{"formula": "Pb2Cs3Br3Cl4", "sg": "Immm", "xc": "r²SCAN+rVV10", "electron effective mass m_n* (density of states) [m0]": 0.92, "conduction-band effective DOS at 300 K [per cm³]": 2.2e+19, "E_CB2 − E_CB1 [eV]": 0.16, "hole effective mass m_p* [m0]": 0.35, "m_dh* [m0]": 0.76, "N_V (300 K) [per cm³]": 1.7e+19}
{"formula": "C14H14O6", "sg": "P-1", "xc": "r²SCAN+rVV10", "electron effective mass m_n* (density of states) [m0]": 11, "conduction-band effective DOS at 300 K [per cm³]": 9e+20, "E_CB2 − E_CB1 [eV]": 0.17, "hole effective mass m_p* [m0]": 4.2, "m_dh* [m0]": 4.5, "N_V (300 K) [per cm³]": 2.4e+20}
{"formula": "SrTlF5", "sg": "C2/c", "xc": "r²SCAN", "electron effective mass m_n* (density of states) [m0]": 0.60, "conduction-band effective DOS at 300 K [per cm³]": 1.2e+19, "E_CB2 − E_CB1 [eV]": 1.48, "hole effective mass m_p* [m0]": 6.9, "m_dh* [m0]": 8.1, "N_V (300 K) [per cm³]": 5.8e+20}
{"formula": "C18H16BrFO2", "sg": "P1", "xc": "r²SCAN+rVV10", "electron effective mass m_n* (density of states) [m0]": 6.0, "conduction-band effective DOS at 300 K [per cm³]": 3.7e+20, "E_CB2 − E_CB1 [eV]": 0.01, "hole effective mass m_p* [m0]": 18, "m_dh* [m0]": 11, "N_V (300 K) [per cm³]": 9.2e+20}
{"formula": "PbCa5Se6", "sg": "C2/m", "xc": "r²SCAN+rVV10", "electron effective mass m_n* (density of states) [m0]": 0.87, "conduction-band effective DOS at 300 K [per cm³]": 2.1e+19, "E_CB2 − E_CB1 [eV]": 0.56, "hole effective mass m_p* [m0]": 2.3, "m_dh* [m0]": 3.6, "N_V (300 K) [per cm³]": 1.7e+20}
{"formula": "TiNaKBr6", "sg": "P312", "xc": "r²SCAN+rVV10", "electron effective mass m_n* (density of states) [m0]": 9.4, "conduction-band effective DOS at 300 K [per cm³]": 7.3e+20, "E_CB2 − E_CB1 [eV]": 0.00, "hole effective mass m_p* [m0]": 10, "m_dh* [m0]": 17, "N_V (300 K) [per cm³]": 1.7e+21}
{"formula": "AgYO2", "sg": "Pnma", "xc": "r²SCAN", "electron effective mass m_n* (density of states) [m0]": 0.90, "conduction-band effective DOS at 300 K [per cm³]": 2.2e+19, "E_CB2 − E_CB1 [eV]": 0.36, "hole effective mass m_p* [m0]": 1.3, "m_dh* [m0]": 2.3, "N_V (300 K) [per cm³]": 8.9e+19}
{"formula": "CrSe2O6", "sg": "P2_1/c", "xc": "r²SCAN+U", "electron effective mass m_n* (density of states) [m0]": 2.5, "conduction-band effective DOS at 300 K [per cm³]": 1e+20, "separation between the lowest conduction band and the next one of the same spin [eV]": 0.09, "energy separation to the opposite-spin conduction band minimum [eV]": 1.78, "hole effective mass m_p* [m0]": 4.3, "m_dh* [m0]": 5.1}
{"formula": "SnZnK2Br6", "sg": "R3", "xc": "r²SCAN+rVV10", "electron effective mass m_n* (density of states) [m0]": 1.3, "conduction-band effective DOS at 300 K [per cm³]": 3.7e+19, "E_CB2 − E_CB1 [eV]": 1.20, "hole effective mass m_p* [m0]": 2.9, "m_dh* [m0]": 9.3, "N_V (300 K) [per cm³]": 7.1e+20}
{"formula": "monoclinic Li2CoS2O8", "xc": "r²SCAN+U", "electron effective mass m_n* (density of states) [m0]": 31, "conduction-band effective DOS at 300 K [per cm³]": 4.4e+21, "separation between the lowest conduction band and the next one of the same spin [eV]": 0.88, "hole effective mass m_p* [m0]": 5.5, "m_dh* [m0]": 5.9, "N_V (300 K) [per cm³]": 3.6e+20}
{"formula": "RbAtCl4", "sg": "I4/mcm", "xc": "r²SCAN+rVV10", "electron effective mass m_n* (density of states) [m0]": 1.3, "conduction-band effective DOS at 300 K [per cm³]": 3.8e+19, "E_CB2 − E_CB1 [eV]": 0.09, "hole effective mass m_p* [m0]": 33, "m_dh* [m0]": 24, "N_V (300 K) [per cm³]": 3e+21}
{"formula": "Li4SrSb2", "sg": "R-3m", "xc": "r²SCAN", "electron effective mass m_n* (density of states) [m0]": 1.2, "conduction-band effective DOS at 300 K [per cm³]": 3.4e+19, "E_CB2 − E_CB1 [eV]": 0.88, "hole effective mass m_p* [m0]": 0.44, "m_dh* [m0]": 0.96, "N_V (300 K) [per cm³]": 2.3e+19}
{"formula": "BiNa5O5", "sg": "C2/m", "xc": "r²SCAN", "electron effective mass m_n* (density of states) [m0]": 0.43, "conduction-band effective DOS at 300 K [per cm³]": 7e+18, "E_CB2 − E_CB1 [eV]": 2.79, "hole effective mass m_p* [m0]": 6.4, "m_dh* [m0]": 17, "N_V (300 K) [per cm³]": 1.7e+21}
{"formula": "cubic perovskite cesium tin bromide", "xc": "r²SCAN+rVV10", "electron effective mass m_n* (density of states) [m0]": 0.76, "conduction-band effective DOS at 300 K [per cm³]": 1.7e+19, "E_CB2 − E_CB1 [eV]": 0.00, "hole effective mass m_p* [m0]": 0.054, "m_dh* [m0]": 0.048, "N_V (300 K) [per cm³]": 2.6e+17}
{"formula": "HfNp3K3S8", "sg": "R-3m", "xc": "r²SCAN+rVV10", "electron effective mass m_n* (density of states) [m0]": 0.30, "conduction-band effective DOS at 300 K [per cm³]": 4e+18, "separation between the lowest conduction band and the next one of the same spin [eV]": 0.31, "energy separation to the opposite-spin conduction band minimum [eV]": 0.42, "hole effective mass m_p* [m0]": 1.1, "m_dh* [m0]": 1.7}
{"formula": "LiYP4O12", "sg": "C2/c", "xc": "r²SCAN", "electron effective mass m_n* (density of states) [m0]": 0.54, "conduction-band effective DOS at 300 K [per cm³]": 1e+19, "E_CB2 − E_CB1 [eV]": 0.35, "hole effective mass m_p* [m0]": 22, "m_dh* [m0]": 16, "N_V (300 K) [per cm³]": 1.5e+21}
{"formula": "OsCa2H6", "sg": "Fm-3m", "xc": "r²SCAN", "electron effective mass m_n* (density of states) [m0]": 1.6, "conduction-band effective DOS at 300 K [per cm³]": 4.8e+19, "E_CB2 − E_CB1 [eV]": 0.91, "hole effective mass m_p* [m0]": 8.3, "m_dh* [m0]": 29, "N_V (300 K) [per cm³]": 3.9e+21}
{"formula": "LiRuF4", "sg": "P21/c", "xc": "r²SCAN", "electron effective mass m_n* (density of states) [m0]": 15, "conduction-band effective DOS at 300 K [per cm³]": 1.5e+21, "separation between the lowest conduction band and the next one of the same spin [eV]": 0.00, "energy separation to the opposite-spin conduction band minimum [eV]": 0.58, "hole effective mass m_p* [m0]": 16, "m_dh* [m0]": 20}
{"formula": "ScBaKF6", "sg": "P-31c", "xc": "r²SCAN", "electron effective mass m_n* (density of states) [m0]": 0.70, "conduction-band effective DOS at 300 K [per cm³]": 1.5e+19, "E_CB2 − E_CB1 [eV]": 0.29, "hole effective mass m_p* [m0]": 14, "m_dh* [m0]": 10, "N_V (300 K) [per cm³]": 7.9e+20}
{"formula": "chalcopyrite MgGeSb2", "xc": "r²SCAN+rVV10", "electron effective mass m_n* (density of states) [m0]": 0.43, "conduction-band effective DOS at 300 K [per cm³]": 7.1e+18, "E_CB2 − E_CB1 [eV]": 0.00, "hole effective mass m_p* [m0]": 0.28, "m_dh* [m0]": 0.29, "N_V (300 K) [per cm³]": 4e+18}
{"formula": "ThPbNa2Se4", "sg": "P2/m", "xc": "r²SCAN+rVV10", "electron effective mass m_n* (density of states) [m0]": 1.4, "conduction-band effective DOS at 300 K [per cm³]": 4.2e+19, "E_CB2 − E_CB1 [eV]": 0.49, "hole effective mass m_p* [m0]": 0.90, "m_dh* [m0]": 1.8, "N_V (300 K) [per cm³]": 6.2e+19}
{"formula": "Er2Sn2O7", "sg": "Fd-3m", "xc": "r²SCAN", "electron effective mass m_n* (density of states) [m0]": 0.35, "conduction-band effective DOS at 300 K [per cm³]": 5.2e+18, "E_CB2 − E_CB1 [eV]": 1.78, "hole effective mass m_p* [m0]": 1.8, "m_dh* [m0]": 4.5, "N_V (300 K) [per cm³]": 2.4e+20}
{"formula": "Bi2MgTe4", "sg": "R-3m", "xc": "r²SCAN+rVV10", "electron effective mass m_n* (density of states) [m0]": 0.60, "conduction-band effective DOS at 300 K [per cm³]": 1.2e+19, "E_CB2 − E_CB1 [eV]": 0.36, "hole effective mass m_p* [m0]": 0.48, "m_dh* [m0]": 0.43, "N_V (300 K) [per cm³]": 7.2e+18}
{"formula": "Ba2SeF2", "sg": "I4/mmm", "xc": "r²SCAN+rVV10", "electron effective mass m_n* (density of states) [m0]": 0.90, "conduction-band effective DOS at 300 K [per cm³]": 2.2e+19, "E_CB2 − E_CB1 [eV]": 0.17, "hole effective mass m_p* [m0]": 1.2, "m_dh* [m0]": 8.1, "N_V (300 K) [per cm³]": 5.7e+20}
{"formula": "SnCl4·8H2O", "sg": "C2/c", "xc": "r²SCAN+rVV10", "electron effective mass m_n* (density of states) [m0]": 1.1, "conduction-band effective DOS at 300 K [per cm³]": 2.9e+19, "E_CB2 − E_CB1 [eV]": 0.39, "hole effective mass m_p* [m0]": 11, "m_dh* [m0]": 6.8, "N_V (300 K) [per cm³]": 4.5e+20}
{"formula": "C6H13NO4", "sg": "P2/c", "xc": "r²SCAN+rVV10", "electron effective mass m_n* (density of states) [m0]": 8.0, "conduction-band effective DOS at 300 K [per cm³]": 5.7e+20, "E_CB2 − E_CB1 [eV]": 0.05, "hole effective mass m_p* [m0]": 2.1, "m_dh* [m0]": 5.9, "N_V (300 K) [per cm³]": 3.6e+20}
{"formula": "ScEr2Li3Se6", "sg": "C2/m", "xc": "r²SCAN", "electron effective mass m_n* (density of states) [m0]": 1.2, "conduction-band effective DOS at 300 K [per cm³]": 3.3e+19, "E_CB2 − E_CB1 [eV]": 0.42, "hole effective mass m_p* [m0]": 0.81, "m_dh* [m0]": 2.6, "N_V (300 K) [per cm³]": 1e+20}
{"formula": "UAc3K3S8", "sg": "R-3m", "xc": "r²SCAN+rVV10", "electron effective mass m_n* (density of states) [m0]": 11, "conduction-band effective DOS at 300 K [per cm³]": 8.6e+20, "separation between the lowest conduction band and the next one of the same spin [eV]": 0.11, "hole effective mass m_p* [m0]": 28, "m_dh* [m0]": 11, "N_V (300 K) [per cm³]": 8.7e+20}
{"formula": "CaFeZrNbO7", "sg": "Cc", "xc": "r²SCAN+U", "electron effective mass m_n* (density of states) [m0]": 17, "conduction-band effective DOS at 300 K [per cm³]": 1.8e+21, "separation between the lowest conduction band and the next one of the same spin [eV]": 0.00, "hole effective mass m_p* [m0]": 2.8, "m_dh* [m0]": 5.5, "N_V (300 K) [per cm³]": 3.2e+20}
{"formula": "Ba2As2TeO9", "sg": "P-1", "xc": "r²SCAN", "electron effective mass m_n* (density of states) [m0]": 3.2, "conduction-band effective DOS at 300 K [per cm³]": 1.4e+20, "E_CB2 − E_CB1 [eV]": 0.60, "hole effective mass m_p* [m0]": 6.3, "m_dh* [m0]": 9.1, "N_V (300 K) [per cm³]": 6.9e+20}
{"formula": "BiInBa2O", "sg": "P2_1/m", "xc": "r²SCAN+rVV10", "electron effective mass m_n* (density of states) [m0]": 0.22, "conduction-band effective DOS at 300 K [per cm³]": 2.6e+18, "E_CB2 − E_CB1 [eV]": 0.49, "hole effective mass m_p* [m0]": 0.50, "m_dh* [m0]": 1.3, "N_V (300 K) [per cm³]": 3.6e+19}
{"formula": "Cs3Li2PuBr9", "sg": "P-3m1", "xc": "r²SCAN+rVV10", "electron effective mass m_n* (density of states) [m0]": 8.7, "conduction-band effective DOS at 300 K [per cm³]": 6.5e+20, "separation between the lowest conduction band and the next one of the same spin [eV]": 0.16, "hole effective mass m_p* [m0]": 2.3, "m_dh* [m0]": 5.3, "N_V (300 K) [per cm³]": 3e+20}